Computed values

At the phonons alone in r2SCAN, at 300 K level, NaLaPd4 (F-43m, #216) shows an electron MFP at 300 K from r²SCAN of 5.5 nm.

According to r2SCAN+D4, averaged at 300 K, ScTeI (P21/m, #11) has an average effective mass of holes of 0.73 m0.

At the DFT-PBEsol level, CaCu3Zn2 (Cmmm, #65) shows a ΔE_f of -0.19 eV/atom.

According to r2SCAN+rVV10, MgBeN (R-3m) has an optical transmission window width above the lowest-energy plasmon of 1.28 eV, a spectral bandwidth of optical hyperbolicity of 1.58 eV, a chroma C* of 8, a CIELAB lightness of 80, an a* value of -2 and a CIELAB yellow-blue coordinate b* of 8.